- MnZnS2 [P4/mmm], (110) facet, 9.8-Å-thick slab: DFT-LDA work function Φ 4.33 eV
- PdNi2 [P-3m1], (10-10) facet, 4.6-Å-thick slab: GGA-PBE work function Φ 4.82 eV
- TiNbGe2 [Cmmm], (010) facet, 4.7-Å-thick slab: PW91 work function Φ 3.78 eV
- HfWO4 [P4/mmm], (101) facet, 11.5-Å-thick slab: GGA-PBE work function Φ 3.93 eV